Computed values

unsupported 8-cation-layer HfO2 (001) slab cleaved from the tetragonal P42/nmc phase, indexed on a 3.6 × 3.6 × 5.2 Å cell, with 2 H2O taken up on each face per 25 Å² cell by r2SCAN+rVV10 (remark: this method missed its lab check; it may have no barrier to the lower form; only metastable) → surface energy per unit area (mean of both faces, relative to the crystal and free H2O at 0 K) 0.20 J m⁻², ΔE_ads per H2O vs. the bare slab (exothermic if negative) -1.255 eV
free-standing (011) slab of polar orthorhombic (Pca21) Hf0.5Zr0.5O2 with 6 cation layers, polar axis c, Hf and Zr in alternate planes, 1×2 cell, with 1 × (O²⁻ added on the positive face and O²⁻ taken off on the negative face) per 75 Å² cell by HSE06 on r2SCAN+rVV10 geometries (remark: not checked against measurements) → surface energy per unit area (mean of both faces) 1.50 J m⁻², relative energy ΔE referenced to monoclinic P21/c bulk 652.0 meV per cation, parent-crystal ΔE vs. bulk monoclinic (P21/c) 66.5 meV per cation, E(film with charges on its faces) − E(bare film), per charge pair -2.081 eV, vacuum level (VL) offset of the +P face with respect to the −P face 0.31 eV, ionisation energy minus that of the adsorbate-free film (taken from the bulk valence band edge, mean of both sides) -0.67 eV
a free-standing (001) film of 3 cation layers cut from polar orthorhombic (Pca21) ZrO2, polar axis c, with 1 × (OH⁻ added on the positive face and H⁺ added on the negative face) per 27 Å² cell by r2SCAN+rVV10 (remark: not checked against measurements) → surface energy per unit area (mean of both faces, relative to the crystal and free H2O at 0 K) 1.40 J m⁻², excess energy over the bulk monoclinic (P21/c) polymorph and free H2O molecules at 0 K 811.8 meV per cation, parent-crystal ΔE vs. bulk monoclinic (P21/c) 34.8 meV per cation